| Formula | System | Method | Remark | ΔE_form, H2(g) reference [eV] | Adsorption energy penalty vs. the clean surface (positive = weaker binding) [eV] |
|---|---|---|---|---|---|
| atomic H adsorbed on Ru(0001) precovered with 3.9 CO per nm² | 1.02 nm² cell | r²SCAN+rVV10//rev-vdW-DF2 | the same calculation in rev-vdW-DF2 missed its lab check on clean surfaces | -0.68 | 0.05 |